First-principles data

Crystal	Symmetry	Theory	Nearest neighbours (Ir–O) [Å]	Nearest neighbours (Bi–O) [Å]	Nearest neighbours (Y–O) [Å]
IrBi2YO8	Cmmm, no. 65	r2SCAN	1.90	2.17	2.24